We ran DFT (PBEsol) on the (0001) face of Sc4Co2Cu (space group R-3m) (film 21.1 angstroms in thickness) and found that its surface energy per unit area is 1.13 J m-2.
When the (110) surface of Ag2PbBr4 (space group C2/m) (12.7 Å film) is calculated with DFT (PBEsol), the calculated electronic band gap is 2.52 eV.
We ran PET-OMAD-S (machine-learned potential) on the (010) surface of YAu6Al (space group C2/m) (10.8 Å film) and found that its surface energy per unit area is 1.15 J m-2.
We ran r2SCAN meta-GGA on Hf2NbPd9 (space group P4/mmm) and found that its lattice constant a is 3.963 Å and its c is 11.95 Å.
We ran DFT-LDA on VPd (space group P4/nmm) (remark: doubtful) and found that its average electron speed at the Fermi level is 2.765 10⁵ m/s.
When TiCoAl (space group Cmcm) is calculated with SevenNet-0 (machine-learned potential) (remark: without LO-TO splitting), the top zone-centre optical mode is 328 cm^-1.
We ran r2SCAN meta-GGA on Pt2Ni3 (space group Pm) and found that its net magnetic moment μ is 0.64 μB per atom.
We ran PET-OMAD-S (machine-learned potential) on HfMoN2 (space group P-6m2) and found that its formation energy per atom is -1.10 eV/atom.
When BaPt3As (space group Cmcm) is calculated with MACE-MPA-0 (machine-learned potential) (remark: without LO-TO splitting), the top zone-centre optical mode is 201 cm^-1.
When Sb substituting for V (12-fold site) in V5Se4 (space group I4/m) (1 in 15) is calculated with PET-OMat-S (machine-learned potential), the ΔE_sub is 2.54 eV.
When NbMoF6 (space group P4/mmm) is calculated with DFT (PBEsol) (remark: doubtful), the volume is 16.8 Å3/atom.
We ran r2SCAN+D3(BJ) on a neutral Zr vacancy (site 1 of 2) in HfZr3O8 (space group C222) (36-atom cell) and found that its net spin magnetic moment per cell is 4 Bohr magnetons and its largest single-site spin moment (m_max) is 0.727 Bohr magnetons.
We ran MACE-MPA-0 (machine-learned potential) on MgYAg2 (space group P4/mmm) and found that its volume is 21.4 Å3/atom.
We ran MACE-MPA-0 (machine-learned potential) on the (10-10) face of PdAuIn2 (space group P-3m1) (film 3.6 angstroms in thickness) and found that its surface energy per unit area is 0.60 J m-2.
We ran HSE06 hybrid DFT on the neutral Va_Sc defect in Sc2Co3Pt (space group R-3m) (24 atoms per supercell, pure elements as reference) (remark: doubtful: it includes the strain energy of another functional's geometry) and found that its formation energy is 2.05 eV.
When Ba3Hf2ZrP6 (space group C2/m) is calculated with DFT (PBEsol), the calculated electronic band gap is 0.00 eV.
When the (110) face of Ti5RuFe4 (space group P4/mmm) (film 6.3 angstroms in thickness) is calculated with r2SCAN meta-GGA (remark: doubtful), the net magnetic moment μ is 0.35 μB per atom.
When Gd substituting for Mo in MgMoN2 (space group P63/mmc) (1 in 8) is calculated with PBEsol+SOC, the calculated energy of the lowest unoccupied state relative to the highest occupied state is 0.000 eV.
We ran rVV10 on NbMoS2Se2 (space group Cm) (remark: without LO-TO splitting) and found that its top zone-centre optical mode is 363 cm^-1.
When Se substituting for N in MnN (space group Fm-3m) (1 in 16) is calculated with r2SCAN meta-GGA (remark: not the ground state), the density of states within about 0.4 eV of the Fermi energy is 0.470 states/eV per atom, the spin polarization P close to the Fermi level is 18.29 %, the net spin magnetic moment per cell is 55.03 Bohr magnetons and the largest single-site spin moment (m_max) is 3.479 Bohr magnetons.
We ran r2SCAN meta-GGA on the (100) face of RbCuCl3 (space group I4/mcm) (film 7.0 angstroms in thickness) and found that its avg. NN distance r_NN is 2.448 Å, its z_max − z_min of the slab's atomic positions is 6.431 Å and its minimum nearest-neighbour distance is 2.167 Å.
When the (110) face of HfTiNbSn (space group P4mm) (film 4.9 angstroms in thickness) is calculated with HSE06 hybrid DFT, the WF is 4.58 eV.
When the neutral Va_Pt defect (next to 1 Ni, 8 Pt and 3 Zn) in Pt6NiZn2 (space group Fmmm) (27 atoms per supercell, pure elements as reference) is calculated with r2SCAN meta-GGA, the formation energy is 1.35 eV.
We ran r2SCAN+D3(BJ) on TiTe5 (space group Cmcm) and found that its lattice constant a is 3.886 Å, its cell length b is 14.38 Å, its c is 13.65 Å, its D_calc is 5.970 g/cm^3, its avg. NN distance r_NN is 2.825 Å and its average interlayer spacing is 7.192 Å.
When the (10-10) face of Mg2Ir3Sb (space group P-3m1) (film 3.8 angstroms in thickness) is calculated with HISS, the calculated electronic band gap is 0.00 eV.
When the Bi_Pt defect in Cu3Au-type CrPt3 (1 out of 24) is calculated with r2SCAN meta-GGA (remark: doubtful), the net spin magnetic moment per cell is 25.83 Bohr magnetons.
When In substituting for Mg (site 2 of 5) in Mg15Bi (space group P-6m2) (1 in 30) is calculated with r2SCAN meta-GGA, the lattice constant a is 6.380 Å, the c is 10.35 Å, the mean dopant–neighbour distance over the 12 closest atoms is 3.182 Å and the ΔV/V (per-atom volumes) is -0.194 %.
When Ti substituting for W in scheelite-type BaWO4 (space group I41/a) (1 in 8) is calculated with HSE06 hybrid DFT, the calculated widest gap in the density of states around E_F is 4.161 eV, the calculated energy of the lowest unoccupied state relative to the highest occupied state is 0.000 eV, the net spin magnetic moment per cell is 2 Bohr magnetons and the largest single-site spin moment (m_max) is 0.473 Bohr magnetons.
We ran r2SCAN meta-GGA on the (001) face of AgAs2 (space group P21/c) (film 15.4 angstroms in thickness) and found that its E_vac − E_CBM is 4.77 eV.
We ran r2SCAN meta-GGA on the (010) face of Zr6FeCo5 (space group Cmmm) (film 13.3 angstroms in thickness) and found that its surface energy per unit area is 2.00 J m-2.
When the (100) face of ZrIr2In (space group I4/mmm) (film 8.6 angstroms in thickness) is calculated with r2SCAN+D3(BJ)-ATM, the surface energy per unit area is 2.25 J m-2.
When ZrSn3Se8 (space group P-1) is calculated with revM06, the calculated widest gap in the density of states around E_F is 1.804 eV and the calculated energy of the lowest unoccupied state relative to the highest occupied state is 1.804 eV.